Simulation summary

HfTaS₃Se (P3m1), using the VHfS₃Se cell parameters by vdW-DF-cx -> N(E) within ~0.2 eV of E_F 0.388 states/eV per atom
PdAu3N (Pm-3m) by DFT (r2SCAN) -> N(E) within ~0.2 eV of E_F 0.148 states/eV per atom, polarization-averaged intraband plasma energy 2.316 eV, ⟨ρλ⟩ (orientational average) 44.54 10⁻¹⁶ Ω m²
YCa₂Ba (P4/mmm) by rMS-RPBEl -> N(E) within ~0.2 eV of E_F 1.361 states/eV per atom, mean magnitude of the group velocity on the Fermi surface 1.753 10⁵ m/s
AlCu₄Mo (Cmmm) by rev-vdW-DF2 -> N(E) within ~0.2 eV of E_F 0.486 states/eV per atom
WV (P2₁/m) by DFT (r2SCAN) -> N(E) within ~0.2 eV of E_F 0.891 states/eV per atom, mean magnitude of the group velocity on the Fermi surface 4.353 10⁵ m/s, polarization-averaged intraband plasma energy 6.851 eV, ⟨ρλ⟩ (orientational average) 6.398 10⁻¹⁶ Ω m², ΔE (vs. Cmmm phase) -3.08 meV per atom
TaW₄N₅ (P-6m2) by DFT (PBEsol) -> N(E) within ~0.2 eV of E_F 0.413 states/eV per atom, G_VRH 187.1 GPa, modulus of elasticity (Hill average) 484.9 GPa, elastic constant C11 678.6 GPa, elastic constant C12 209.8 GPa, elastic constant C13 259.5 GPa
body-centered cubic platinum by DFT (r2SCAN) -> N(E) within ~0.2 eV of E_F 0.912 states/eV per atom, mean magnitude of the group velocity on the Fermi surface 7.255 10⁵ m/s, energy relative to fcc 103.8 meV per atom
CrSi₂ (chromium disilicide) (I4/mmm) by optB88-vdW -> N(E) within ~0.2 eV of E_F 0.099 states/eV per atom
AlZnBa₂ (P4/mmm) by hybrid DFT (HSE06) -> N(E) within ~0.2 eV of E_F 0.657 states/eV per atom, mean magnitude of the group velocity on the Fermi surface 4.202 10⁵ m/s, G_VRH 16.50 GPa, modulus of elasticity (Hill average) 39.65 GPa, elastic constant C11 46.44 GPa, elastic constant C12 5.30 GPa
GaAg₂CaGe (I4mm) by r²SCAN+SOC -> N(E) within ~0.2 eV of E_F 0.395 states/eV per atom
Sn5C (I-4m2) by hybrid DFT (HSE06) -> N(E) within ~0.2 eV of E_F 0.262 states/eV per atom
NiZr₃O (Cmcm), under biaxial strain of +2% in the (001) plane by DFT (PBEsol) -> N(E) within ~0.2 eV of E_F 0.723 states/eV per atom, E_strained − E_unstrained 11.91 meV per atom, ⟨σ_∥⟩ (tension positive) 5.877 GPa
PtNb₂Ta₂ (Cm), uniaxial [010] strain of +1.2% by BEEF-vdW -> N(E) within ~0.2 eV of E_F 0.840 states/eV per atom, E_strained − E_unstrained 1.154 meV per atom, axial stress under uniaxial loading (tensile positive) 1.802 GPa
CuIrSc₂ (Fm-3m), under biaxial strain of +0.8% in the (110) plane by DFT (PBEsol) -> N(E) within ~0.2 eV of E_F 0.594 states/eV per atom, mean magnitude of the group velocity on the Fermi surface 4.813 10⁵ m/s, E_strained − E_unstrained 1.322 meV per atom, ⟨σ_∥⟩ (tension positive) 1.627 GPa
TaSi (P2₁3) by hybrid DFT (HSE06) -> N(E) within ~0.2 eV of E_F 0.236 states/eV per atom
L12 Ni₃Mn by DFT (LDA) -> N(E) within ~0.2 eV of E_F 1.338 states/eV per atom, mean magnitude of the group velocity on the Fermi surface 2.103 10⁵ m/s, spin polarization ratio near the Fermi energy 19.08 %, largest atomic spin magnetic moment 2.895 μ_B [lab value: ordered moment = 3.18 μB (Cu3Au type, ordered, for Mn, 298 K, neutron diffraction)]
Sc₂CdO (R3m), using the MgSc₂O cell parameters by DFT (PBEsol) -> N(E) within ~0.2 eV of E_F 0.670 states/eV per atom, mean magnitude of the group velocity on the Fermi surface 2.700 10⁵ m/s, polarization-averaged intraband plasma energy 3.115 eV, intraband plasma frequency ω_p (E ∥ ab) 3.643 eV, ħω_p,c 1.605 eV, ⟨ρλ⟩ (orientational average) 17.64 10⁻¹⁶ Ω m²
In₂AgSrGe (I4mm) by DFT (PBEsol) -> N(E) within ~0.2 eV of E_F 0.244 states/eV per atom, polarization-averaged intraband plasma energy 4.294 eV, intraband plasma frequency ω_p (E ∥ ab) 5.006 eV, ħω_p,c 2.279 eV, ⟨ρλ⟩ (orientational average) 24.62 10⁻¹⁶ Ω m², (ρλ)_ab 18.28 10⁻¹⁶ Ω m²
FeNbHf (Imma), using the TaNbFe cell parameters by hybrid DFT (HSE06) -> N(E) within ~0.2 eV of E_F 0.500 states/eV per atom
Si4C3Ge (Pmm2), at 6 GPa by hybrid DFT (HSE06) (remark: doubtful: the cell isn't fully relaxed) -> N(E) within ~0.2 eV of E_F 0.088 states/eV per atom
PtLaP (P-6m2) by rev-vdW-DF2 -> N(E) within ~0.2 eV of E_F 0.394 states/eV per atom, mean magnitude of the group velocity on the Fermi surface 3.293 10⁵ m/s
Y2Pt3PdSi2 (P3m1) by TM -> N(E) within ~0.2 eV of E_F 0.432 states/eV per atom
Y2ZnNiB2N2 (P-4m2) by WC -> N(E) within ~0.2 eV of E_F 0.345 states/eV per atom
antiperovskite Sc3InN (Pm-3m) by hybrid DFT (HSE06) -> N(E) within ~0.2 eV of E_F 0.402 states/eV per atom